Simulation summary

a bilayer of boron phosphide on WSSe (Se-W-S from the bottom) with its upper layer shifted 1/6 of the cell's long diagonal from AbA Ac stacking, sites lettered from the bottom, anions in capitals, strained to a common lattice, AbA Ba is at 1/3
functional: r2SCAN+rVV10
remark: not checked against measurements
energy relative to AbA Ba stacking: 12.66 meV per unit cell
interlayer spacing between the facing atomic planes: 3.647 Å
electrostatic potential step (vacuum above minus below): -637.5 mV